Calculated properties

rock-salt TaC [Fm-3m] by AM05 => density of states within about 0.2 eV of the Fermi energy 0.311 states/eV per atom, mean Fermi velocity ⟨vF⟩ 9.659 10⁵ m/s, G_Hill 233.7 GPa, aggregate Young's modulus Y (VRH) 572.6 GPa, elastic stiffness constant C11 791.5 GPa, elastic stiffness constant C12 124.7 GPa; vs experiment: shear modulus 220 GPa (B1, 300 K), Young's modulus 538 GPa (polycrystal, 298 K, C/Ta 0.994, adjusted to zero porosity), C11 595 GPa (B1, single crystal, ultrasonics), C12 150 GPa (B1, single crystal, neutron data)
Pb2HfSnO6 [I4mm, #107], P = 4 GPa by mBJ => reciprocal of the direction-averaged inverse hole effective mass 0.741 m_e
W3MoS8 [P-6m2], at 8 GPa by PBE+D3(BJ) => lattice constant a 3.092 Å, unit cell dimension c 22.83 Å, mass density 7.940 g/cm3, average distance from each atom to its closest neighbor 2.383 Å, minimum first-shell coordination distance d_min of W 2.385 Å, maximum distance from W to its first-shell neighbors 2.385 Å
FeCoNi2 [Pmm2, #25] by SevenNet-0 (machine-learned potential) => bulk modulus B0 148 GPa
Mg4CePtAg2 [R-3m, #166], ε = -1.5% along [11-20], all other strain components zero by DFT (PBEsol) => average distance from each atom to its closest neighbor 2.719 Å, minimum first-shell coordination distance d_min of Pt 2.555 Å, maximum distance from Pt to its first-shell neighbors 2.790 Å
Ta3Al [Pm-3n, #223] by PET-OMat-S (machine-learned potential) => frequency of the lowest Γ-point optical mode (negative values denote imaginary frequencies) 75.88 cm⁻¹
CrAsCl [P3m1] by r²SCAN+rVV10 (remark: not the ground state) => net spin moment 1.19 μ_B/atom
B2Al2Sb3As [R3m] by DFT (PBE) (remark: without LO-TO splitting) => maximum zone-center phonon frequency (no LO-TO splitting) 567 cm⁻¹